According to DFT-HSE06, WPd6Ga in P4/mmm (+2% biaxial strain in the (100) plane) has a density of states within about 0.2 eV of the Fermi energy of 0.372 states/eV per atom.

According to MS2, TiPt in #129 has a density of states within about 0.2 eV of the Fermi energy of 1.037 states/eV per atom and a ⟨v_F⟩ of 3.401 10⁵ m/s.

At the DFT-r2SCAN level, Co4Cu3 in #139 (uniaxially strained by -1% along [100]) shows a density of states within about 0.2 eV of the Fermi energy of 0.617 states/eV per atom, a spin polarization near E_F of -58.06 % and a largest atomic spin magnetic moment of 1.788 μ_B.

According to LDA+U+SOC, BaYMn2O6 in #123 has a density of states within about 0.2 eV of the Fermi energy of 0.235 states/eV per atom, a largest atomic spin magnetic moment of 2.900 μ_B and a largest single-atom μ_orb (magnitude) of 0.012 μ_B.